When an F atom (bonded to Ti, and to Hf of the surface; one of 2 alike) of intact adsorbed TiF4 on hydroxylated (-111) face of monoclinic-phase HfO2 bearing 2.3 terminal and 2.3 bridging OH groups per square nanometer (adsorption density 0.76 nm⁻²) is calculated with r2SCAN ΔSCF on r2SCAN+rVV10 geometries (remark: its lab check passed, but had no case like this), the binding energy E_b of the fluorine 1s level with respect to the vacuum level of the surface without adsorbates (calibrated to one measured line) is 690.46 eV.